Calculated properties

Q: What does r2SCAN+rVV10 give for the IrAl(110)/wz-AlN(0001)/IrAl(110) stack in short circuit (8 cation planes thick, CsCl-type IrAl strained to fit the film, abrupt single-domain model, polarized from bottom to top, with one N vacancy in the outermost layer at the top interface, one per 83 Å², neutral cell, planes counted from the interface that the polarization points away from) (remark: not checked against measurements; the electrode is strained by up to 5.8%)?
A: The cation ⟨q_Bader⟩ in cation layer 7 is 2.32 e and the cation ⟨q_Bader⟩ in cation layer 8 is 2.18 e.

Task: estimate the r2SCAN+rVV10 result for a shorted metal-ferroelectric-metal structure of Pca2_1 HfO2(001) with Ti-terminated TiN(111) as top and bottom electrodes (8 cation planes thick, rock-salt TiN strained to fit the film, abrupt single-domain model, polarization counted from cubic fluorite, with 1/2 O removed and 1/2 N added for each outermost cation at its top interface, polarized toward the top interface, planes counted from the interface that the polarization points away from) (remark: not checked against measurements).
Answer: cation ⟨q_Bader⟩ in cation layer 7 2.62 e and cation ⟨q_Bader⟩ in cation layer 8 1.89 e